Simulation summary

We ran DFT (PBEsol) on tetragonal SmScSi (I4/mmm, #139) ((100) in-plane biaxial strain of -1.2%) and found that its net magnetic moment is 2.02 μB/atom.
We ran hybrid DFT (HSE06) on orthorhombic NaVF₃ (Imma, #74) and found that its net magnetic moment is 0.60 μB/atom.
When VTi2Si2C5 (P3m1) is calculated with r²SCAN+SOC, the net magnetic moment is 0.09 μB/atom.
We ran AM05 on tetragonal LaPdMnGe₂ (I-4m2, #119) (++− spin pattern) and found that its net magnetic moment is 0.24 μB/atom.
We ran DFT (PBEsol) on tetragonal vanadium(III) oxyfluoride (VOF) (P4₁2₁2, #92) and found that its net magnetic moment is 0.67 μB/atom.
We ran DFT (PBEsol) on trigonal NaAgBaMnV₂O₈ (P3m1, #156) and found that its net magnetic moment is 0.36 μB/atom.
When tetragonal BaCaMnCoO₅ (I4/mmm, #139) (under uniaxial strain of +2% in the [001] direction) is calculated with vdW-DF2, the net magnetic moment is 0.71 μB/atom.
We ran DFT (r2SCAN) on hexagonal MnRuGe (P6₃/mmc, #194) (in the MnCoGe lattice) and found that its net magnetic moment is 1.19 μB/atom.
We ran hybrid DFT (HSE06) on rhombohedral Mn₂MoN (R3m, #160) ((11-20) in-plane biaxial strain of -1%) and found that its net magnetic moment is 1.26 μB/atom.
When monoclinic Co₃Au₃Ag₂ (Pm, #6) is calculated with DFT (r2SCAN), the net magnetic moment is 0.00 μB/atom.
We ran DFT (PBEsol) on monoclinic K₂AgMnBr₆ (C2/m, #12) (AFM, alternating (010) planes) and found that its net magnetic moment is 0.00 μB/atom.
When trigonal Rh₃NiGa₂ (P-3m1, #164) is calculated with BEEF-vdW, the net magnetic moment is 0.24 μB/atom.
When tetragonal CoNi₂Al (P4/mmm, #123) is calculated with DFT (PBEsol), the net magnetic moment is 0.44 μB/atom.
We ran r²SCAN-L on cubic Fe₈Co₄SiGe₃ (P-43m, #215) and found that its net magnetic moment is 1.28 μB/atom.
We ran BLYP on tetragonal Cs₂IrCl₂Br₄ (I4/mmm, #139) (remark: doubtful: the smearing may have much effect on the result) and found that its net magnetic moment is 0.08 μB/atom.
When YTiF6 (Fm-3m) (+1% biaxial strain in the (110) plane) is calculated with hybrid DFT (HSE06), the net magnetic moment is 0.12 μB/atom.
We ran DFT (r2SCAN) on monoclinic Fe₃Ru₅ (P2/m, #10) and found that its net magnetic moment is 0.00 μB/atom.
When CeIr3B (Pm-3m) is calculated with DFT (LDA), the net magnetic moment is 0.01 μB/atom.
When tetragonal Fe₆InSb (P4/mmm, #123) is calculated with SCAN+rVV10, the net magnetic moment is 2.00 μB/atom.
When orthorhombic CoPb₂ (Fddd, #70) is calculated with DFT (r2SCAN), the net magnetic moment is 0.47 μB/atom.
We ran DFT (r2SCAN) on tetragonal Co₂NiIn₃ (P4/mmm, #123) and found that its net magnetic moment is 0.31 μB/atom.
We ran WC on cubic TiFeNiGa (F-43m, #216) (remark: not the ground state; doubtful) and found that its net magnetic moment is 0.22 μB/atom.
We ran v2-sregTM on hexagonal CrSn₂ (P6₂22, #180) ((0001) in-plane biaxial strain of -1.5%) and found that its net magnetic moment is 0.84 μB/atom.
We ran DFT (PBEsol) on Mn13Co2 (C2/m) (at 2.5 GPa) (remark: doubtful) and found that its net magnetic moment is 0.14 μB/atom.